* silicon (100) surface (2×1) whose dimers each carry one hydrogen atom and one NH2 group, with all the groups on the same side of the row, Ta atom (bonded to 5 Cl, and to N of the surface) of intact adsorbed TaCl5, adsorbed at a surface density of 0.85 × 10¹⁴ per cm²: r²SCAN on r²SCAN+rVV10 geometries ground-state q_Bader(Ta) 2.56 e
* (100) AgCl surface, reaction Ag(CO)* + Cl* → Ag vacancy + AgCl(CO)(g) at a top Ag atom (originally bonded to 4 Cl), 1.81 nm^2 surface supercell: rev-vdW-DF2//r²SCAN+rVV10 (remark: not checked against measurements; the whole slab distorted, so it may not be the real surface) E_des of the etch product 1.38 eV
* SiGe (F-43m) with 6.25% of the Si atoms replaced by Mn (1.5×10²¹ cm⁻³), ordered alloy, neutral dopants in a periodic supercell, undoped r2SCAN lattice parameters, without SOC: HSE06 on r²SCAN geometries (remark: not checked against measurements; its carriers are neither clearly free nor bound; the valence band edge is ill-defined) calculated VBM-referenced mean energy of the in-gap impurity band (IB) for majority spin 0.32 eV, calculated energy of the in-gap impurity band bottom in the majority-spin channel with respect to the valence band edge 0.03 eV, calculated E_top − E_VBM of the majority-spin in-gap impurity band 0.91 eV, electron filling of the in-gap majority-spin dopant band 13 %, Mn character of the majority-spin in-gap impurity band 17 %, degree of localisation of the majority-spin in-gap impurity band on the atoms neighbouring Mn 37 %
* a-InGaZnO (In:Ga:Zn = 3:1:1), In atom (bonded to 5 O; 3.92 Å from the defect) at an O vacancy holding two H (charge 0; as two H on metals; the missing O was bonded to 3 In and 1 Zn; nearest metals In at 2.1 Å, In at 2.1 Å, Zn at 2.3 Å, In at 2.5 Å and Zn at 2.9 Å): HSE06 on r²SCAN geometries (remark: such values missed their lab check, which had only other elements; a learned potential made the glass) ¹¹⁵In NMR quadrupolar coupling parameter C_Q 420 MHz
* O_i point defect near the interface of a-Al2O3 on a-InGaZnO4, d = 0.5 Å into a-InGaZnO4 (interface 2), coordination 1 O + 1 Zn for charge +2 and 1 Al + 2 In + 1 Zn for charge -2: TASK (remark: one site in one model; the glass itself may hold the carrier; includes a wider rearrangement of the stack; not converged with the cell's size; its depth differs with its charge; the same calculation in HSE06 missed its lab check) trap energy ET − EV for the +1/-2 transition, with respect to the a-InGaZnO4 valence band 0.49 eV
* wurtzite gallium nitride [P63mc], silicon–vacancy complex (SiGa–VGa), M_tot = 1 μ_B at q = +1, M_tot = 2 μ_B at q = 0: HISS (remark: the spin is unsure; may be a broken-symmetry spin state; such values missed their lab check) vertical PL energy, conduction band electron captured by the defect at q = +1 1.91 eV, vertical photoionization energy for electron emission from charge state 0 3.35 eV, vertical emission energy for radiative hole capture at charge state 0 0.71 eV, vertical photoionisation energy for hole release from charge state +1 2.15 eV
* hydroxylated bixbyite In2O3(111) substrate with 3.4 × 10¹⁴ bridging OH groups/cm², surface In atom (bonded to 5 O; 1.5 Å below the adsorbate-free surface's top heavy atom) beside the adsorbed product of the step O-H* + MgCp2 → O-Mg(C5H5)* + CpH, adsorbed at a surface density of 0.56 × 10¹⁴ per cm²: PBEsol ΔSCF on r²SCAN+rVV10 geometries (remark: its lab check passed, but had no case like this; the product may have lower forms) indium 3d5/2 core-electron binding energy shift (ΔCEBE) from the same level in the substrate 0.48 eV
* B transport along the Σ9 (114)[1-10] symmetric tilt GB in bcc Mo: GGA-PBEsol (remark: the same calculation in r2SCAN missed its lab check) diffusion activation energy along [1-10], including any defect formation 1.93 eV, diffusion activation energy along [22-1], including any defect formation 3.62 eV, minimum activation energy over directions, referenced to bulk diffusion 0.69 eV, difference between grain-boundary and bulk activation energies plus segregation energy (lowest-barrier direction) -2.78 eV
* Si2H6 on anatase TiO2(101) fluorinated to 5.2 nm⁻² terminal F plus 5.2 nm⁻² bridging F, coverage 0.86 per nm², reacted: split into 2 × SiH3 (on F), 1 Si-Si bond opened: rev-vdW-DF2//r²SCAN+rVV10 (remark: not checked against measurements; electrons probably enter the slab's conduction band, so it's sensitive to the cell and method; other products may be lower) adsorption energy of the reacted state relative to the gas-phase molecule (negative if exothermic) -1.62 eV
* reactant complex of the gas-phase protolysis Rh(C2H4)2(acac) + PH3 → Rh(C2H4)2(PH2) + Hacac, singlet; Hacac: acetylacetone (enol), acac: acetylacetonate: r²SCAN-D4//ωB97X-D3(BJ) (remark: not checked against measurements) 298 K enthalpy referenced to the isolated reactants -59.5 kJ mol⁻¹
* adsorbed O2 on Ir(211) bearing 1.6 preadsorbed 1,1,1,5,5,5-hexafluoroacetylacetonate (hfac) groups per nm², 1.82 nm² cell, hfac: hexafluoroacetylacetonate: rev-vdW-DF2 (remark: this method missed its lab check on clean surfaces) E_ads (negative if bound) -2.80 eV
* luzonite Ga0.75Al0.25As, potassium-for-gallium substitution (KGa), alloy with an ordered atomic arrangement: HSE distance between K and its nearest neighbor As in the +1 charge state 2.95 Å, off-center distance of the K dopant, charge state +1 1.05 Å, distance between K and its nearest neighbor As in the 0 charge state 2.87 Å, off-center distance of the K dopant, charge state 0 0.85 Å, distance between K and its nearest neighbor As in the -1 charge state 2.85 Å, off-center distance of the K dopant, charge state -1 0.92 Å
* Al(CH3CH(CH2)CH3)(iPr-amd) adsorbed on Al-terminated NiAl(100), iPr-amd: N,N'-diisopropylacetamidinate: rev-vdW-DF2 ΔΦ upon adsorption (1 adsorbate per 1.49 nm²) -0.68 eV, ω_max of the adsorbate (harmonic) 3054 1/cm
* fluorite calcium fluoride, V_{Ca}-mediated Al_{Ca} diffusion, path: the lowest for long-range travel, charge -1: r²SCAN (remark: a rival form or path lies close; not checked against measurements) pressure derivative of the migration barrier, dE_m/dP 5.9 Å3, minimum ∂Em/∂ε_biax over orientations, (001) plane, tensile strain positive -104 meV/%, biaxial strain sensitivity of the activation energy for migration, (001) plane, tension positive, signed maximum over orientations 52 meV/%, (∂Em/∂ε)_min over orientations, uniaxial stress along [110], tension positive -81 meV/%, (∂Em/∂ε)_max over orientations, uniaxial stress along [110], tension positive 109 meV/%
* CHCHCHCHC adsorbed on Al/Cu-terminated η2-CuAl(001) (axes b < c < a): optB88-vdW//rev-vdW-DF2 (remark: the same calculation in rev-vdW-DF2 missed its lab check) formation energy referenced to gas-phase CH4 and H2 5.93 eV
* bixbyite yttrium oxide, nitrogen–nitrogen complex (NO–NO), charge +1, spin 1/2, about C2 symmetry, nucleus: O with 4 Y at 2.21 to 2.34 Å, 3.07 Å from the atom with the most spin, mean of 2 alike: r²SCAN on HSE06 geometries (remark: in a test radical the isotropic part was over 25% off the all-electron value) isotropic ¹⁷O HFCC 0.75 MHz, A_dip(¹⁷O) (A∥ = A_iso + 2A_dip) -0.15 MHz